Computed values

TASK gives BaCdGa4O8 (space group Imm2) a computed excess of the least direct gap over the band gap in TASK of 0.04 eV.
TASK predicts that TiNb2O6 (space group P4_2nm) has a computed excess of the least direct gap over the band gap in TASK of 0.01 eV.
TASK gives Sr2SnSe2S2 (space group Ama2) a computed excess of the least direct gap over the band gap in TASK of 0.04 eV.
TASK gives Mg3AsN (space group Pnma) a computed excess of the least direct gap over the band gap in TASK of 0.00 eV.
TASK gives Cd2SeS (space group Pna21) a computed excess of the least direct gap over the band gap in TASK of 0.00 eV.
TASK gives In4Se3S (space group P63mc) a computed excess of the least direct gap over the band gap in TASK of 0.00 eV.
TASK gives Cu2CdSnTeSe3 (space group Cm) a computed excess of the least direct gap over the band gap in TASK of 0.00 eV.
TASK gives SrZn2P2 (space group P-3m1) a computed excess of the least direct gap over the band gap in TASK of 0.21 eV.
TASK predicts that CdZn3S4 (space group P-43m) has a computed excess of the least direct gap over the band gap in TASK of 0.00 eV.
TASK gives SrIn2As2 (space group P6_3/mmc) a computed excess of the least direct gap over the band gap in TASK of 0.00 eV.
TASK predicts that MgSiAsP (space group I212121) has a computed excess of the least direct gap over the band gap in TASK of 0.00 eV.
TASK predicts that ZrSn4O10 (space group P-1) has a computed excess of the least direct gap over the band gap in TASK of 0.00 eV.
TASK gives La3In2Ga3O12 (space group Ia-3d) a computed excess of the least direct gap over the band gap in TASK of 0.00 eV.
TASK gives ordered Mg0.8Zn0.2Se (space group Cmc2_1) a computed excess of the least direct gap over the band gap in TASK of 0.00 eV.
TASK predicts that ReAlGe (space group I4mm) has a computed excess of the least direct gap over the band gap in TASK of 0.50 eV.
TASK predicts that YAlSe3 (space group Pm) has a computed excess of the least direct gap over the band gap in TASK of 0.05 eV.
TASK predicts that AgCd2AlSe4 (space group I-42m) has a computed excess of the least direct gap over the band gap in TASK of 0.00 eV.
TASK predicts that Li2CdGeO4 (space group Pmn2_1) has a computed excess of the least direct gap over the band gap in TASK of 0.17 eV.
TASK gives SrCaMgAs2 (space group Cmc2_1) a computed excess of the least direct gap over the band gap in TASK of 0.25 eV.
TASK predicts that AgAlSiO4 (space group R3c) has a computed excess of the least direct gap over the band gap in TASK of 0.00 eV.
TASK gives CaHo2ZrN4 (space group Fmm2) (remark: 4f levels left out) a computed excess of the least direct gap over the band gap in TASK of 0.00 eV.
TASK gives In3PTe3 (space group Pmn2_1) a computed excess of the least direct gap over the band gap in TASK of 0.00 eV.
TASK predicts that CuAu-ordered Ga0.5Al0.5As (space group P-4m2) has a computed excess of the least direct gap over the band gap in TASK of 0.16 eV.
TASK gives Cd4ZnS5 (space group Cmc21) a computed excess of the least direct gap over the band gap in TASK of 0.00 eV.
TASK gives CaMg2As2 (space group P-3m1) a computed excess of the least direct gap over the band gap in TASK of 1.06 eV.
TASK predicts that Na2ZnGeO4 (space group P2/m) has a computed excess of the least direct gap over the band gap in TASK of 0.11 eV.
TASK gives CdZnSi2As4 (space group I-4) a computed excess of the least direct gap over the band gap in TASK of 0.01 eV.
TASK predicts that ordered Mg0.2Hg0.8Te (space group I-4m2) has a computed excess of the least direct gap over the band gap in TASK of 0.00 eV.
TASK gives Be2C (space group Fm-3m) a computed excess of the least direct gap over the band gap in TASK of 3.82 eV.
TASK gives Ra10(PO4)6S (space group P-3) a computed excess of the least direct gap over the band gap in TASK of 0.00 eV.
TASK predicts that ordered InAs0.25P0.75 (space group Amm2) has a computed excess of the least direct gap over the band gap in TASK of 0.00 eV.
TASK predicts that BaCuScS3 (space group Cmcm) has a computed excess of the least direct gap over the band gap in TASK of 0.15 eV.